Simulation summary

GeSi$_5$Ti$_2$V$_8$ [P1], neutral Ti vacancy (Vac$_{\mathrm{Ti}}$), 32-atom cell, from the pure elements | r2SCAN+SOC (remark: doubtful: it includes the strain energy of another functional's geometry) | E$_{form}$ 1.52 eV
Ga$_2$In$_3$Mg$_4$ [C2/m], neutral In vacancy (V$_{\mathrm{In}}$) (next to 3 Ga, 2 In and 7 Mg), 36-atom cell | r2SCAN+SOC | electronic density of states near the Fermi level (within about 0.4 eV) 0.369 states/eV per atom